First-principles data

Formula & Symmetry & Case & Functional & Remark & Result \\
\hline
InF3(01-12) & - & reaction In(CO)2* + 3 F* → In vacancy + InF3(CO)2(g) at a top In atom (originally bonded to 6 F), 1.17 nm² surface cell & r2SCAN+rVV10 & not checked against measurements; a state may be metastable & desorption energy of the etch product 3.55 eV \\
Nb (niobium metal) & Im-3m & (001)[100] shear loading, all other σij = 0 & RPBE & - & true shear stress (at 21% shear strain) 8.33 GPa; true shear stress (at 24.5% shear strain) 10.5 GPa; true shear stress (at 28% shear strain) 12.2 GPa; true shear stress (at 29.8% shear strain) 12.7 GPa \\
methylated amorphous SiO2 (a model of SiOCH), with 2.8 Si-CH3 and 1.4 OH per nm² & - & reaction O-H* + SiMe3(OMe) → O-SiMe3* + MeOH (SiMe3(OMe) = methoxytrimethylsilane), 1.45 nm² cell, gas at 10 Pa & transition-state theory on HSE06-D3(BJ)//r2SCAN+rVV10 & not checked against measurements; one patch of a glass that a learned potential made; the slab may have a lower form & Arrhenius activation energy of desorption of the gaseous product (250 °C) 0.31 eV; log10 of the rate constant of desorption of the gaseous product in s⁻¹ (250 °C) 12.9 \\
4H-silicon carbide & - & oxygen–oxygen complex (O_{C}–O_{i}), ground-state structure at each charge state q & HSE & not checked against measurements & lowest principal value of the elastic dipole (positive if it expands the crystal) (charge +2, Fermi level at the valence band top) -9.9 eV; middle principal value of the elastic dipole (positive if it expands the crystal) (charge +2, Fermi level at the valence band top) 7.5 eV; highest principal value of the elastic dipole (positive if it expands the crystal) (charge +2, Fermi level at the valence band top) 40.0 eV \\
reaction CF3C(O)2CHC(CF3)O* → hfac* + O* on Rh(111) & - & hfac: hexafluoroacetylacetonate & harmonic transition-state theory on RPBE//rev-vdW-DF2 & - & log10 of the forward rate constant in s⁻¹ (200 °C) 9.0; log10 of the forward rate constant in s⁻¹ (300 °C) 9.6; log10 of the forward rate constant in s⁻¹ (400 °C) 10.1; log10 of the backward rate constant in s⁻¹ (300 °C, per site at unit coverages) 3.5 \\
CH3CH(CH3)NC(CH2)NCH(CH3)CH3/NiSi(111) with mixed Ni/Si termination & - & - & optB88-vdW//rev-vdW-DF2 & the same calculation in rev-vdW-DF2 missed its lab check & formation energy (against CH4(g), NH3(g) and H2(g)) 5.18 eV \\
CHClI + F channel of gas-phase CHFClI dissociation & - & - & ωB97M-V//ωB97X-D3(BJ) & not checked against measurements & bond dissociation energy at 0 K 4.57 eV \\
CH3CH(CH2)CH3(ads) → CH3C(CH2)CH3(ads) + H(ads) on Al-terminated Al3Ta(110) & - & - & harmonic transition-state theory on r2SCAN+rVV10//rev-vdW-DF2 & the same calculation in rev-vdW-DF2 missed its lab check on barriers & log10 of the forward rate constant in s⁻¹ (200 °C) 3.7; log10 of the forward rate constant in s⁻¹ (300 °C) 5.4; log10 of the forward rate constant in s⁻¹ (400 °C) 6.6; log10 of the backward rate constant in s⁻¹ (300 °C, per site at unit coverages) 9.9 \\
unsupported 4-cation-layer slab model of the (11-20) surface of α-Ga2O3 (corundum, R-3c) & - & hkl relative to a 5.0 Å × 5.0 Å × 13.4 Å cell, unpassivated & r2SCAN+rVV10 & not checked against measurements; it may have no barrier to the lower form; only metastable & effective coordination number in cation layer 1 (counted from the face with the higher vacuum level) 4.4; effective coordination number in cation layer 2 (counted from the face with the higher vacuum level) 5.6; effective coordination number in cation layer 3 (counted from the face with the higher vacuum level) 5.3; effective coordination number in cation layer 4 (counted from the face with the higher vacuum level) 4.3 \\
near-interfacial V_O in an amorphous Al2O3/InGaZn4O7 bilayer, both layers amorphous & - & 5.2 Å into the amorphous Al2O3 from interface 1, total charge +1, reaction: H in the O vacancy → the vacancy + H on a nearby anion & HISS & one path at one site in one model; the products have a lower arrangement; not checked against measurements & reaction energy (final less initial state) 2.94 eV \\
gaseous BBrI⁻ & - & anion of: bromoiodoboron & ωB97M-V//ωB97X-D3(BJ) & - & ground-state spin multiplicity 1 \\
In-Ga-Zn oxide (amorphous, 2:1:3 metal atomic ratio) & - & O atom (bonded to 1 In and 2 Ga; to 2 In and 2 Ga without the defect; 3.28 Å from the defect) at an O vacancy holding one H (charge -1; as H on metal; the missing O was bonded to 2 In, 1 Ga and 1 Zn; nearest metals In at 2.1 Å, Zn at 2.1 Å, Ga at 2.1 Å, In at 2.2 Å and Zn at 3.3 Å) & r²SCAN & not checked against measurements; a learned potential made the glass; metals trap two of the electrons, and in HSE06 such forms are almost never as stable as charge +1; includes a lasting rearrangement of the glass; without the cell's charged background, about 0.2 eV higher per unit of positive charge; with the core hole its sign may differ & initial-state O 1s binding-energy shift (relative to its element's mean in the defect-free film) -0.43 eV; initial-state O 1s binding-energy shift (relative to the same atom without the defect) -0.21 eV \\